Simulation summary

Formula; Symmetry; System; Functional; Remark; Result; measured
cassiterite (SnO2); -; ε_[100] = -1.2%, uniaxial; mBJ; -; theoretical band gap 2.7 eV; unstrained SnO2 (P42/mnm): band gap = 3.6 eV (0 K)
NiAg; R-3m; -; r²SCAN; doubtful; net moment 0.3 μB per atom; -